formula, symmetry, theory, bare conduction-electron plasma energy Ep [eV], minimum unscreened plasma energy over polarizations [eV], lowest plasmon frequency [eV], plasmonic quality factor −ε1/ε2 at 633 nm, fraction of incident sunlight absorbed by an opaque specimen [%], light transmittance τv of a 10 nm layer [%]
Sr2ZnAl3, Pmm2, r2SCAN, 4.47, 3.09, 11.59, 0.54, 41, 43